HSE06 run on N vacancy with added H near the interface of SiO2 on the polar faces of GaN, depth 5.9 Å in the GaN, N-polar (000-1) face against SiO2, interface 2 (remark: one site in one model; the passivant doesn't stay bonded at the defect; its depth differs with its charge; this method missed its lab check) finished: isotropic Ga-69 hyperfine coupling of the atom with the most spin (charge state +3) = 162.2 MHz